DFT results

low-density amorphous InGaZnO4 (4.75 g/cm³), H atom (neighbours In at 1.76 Å (which has 3 O), In at 2.37 Å (4 O); nearest O at 2.40 and 2.79 Å) at an O vacancy holding one H (charge 0; as H on metal; the missing O was bonded to 3 In; nearest metals In at 2.2 Å, In at 2.3 Å, In at 2.4 Å, Zn at 3.2 Å and In at 3.7 Å) | HSE06 on r2SCAN geometries (remark: not checked against measurements; a learned potential made the glass; it may ionize in a larger cell; this form is never the stable one in HSE06) | isotropic hyperfine coupling a_iso(¹H) 12.7 MHz | smallest-magnitude principal value of the ¹H hyperfine tensor 10.5 MHz | intermediate-magnitude principal value of the ¹H hyperfine tensor 11.8 MHz | principal hyperfine parameter Aii of ¹H (largest in magnitude) 15.9 MHz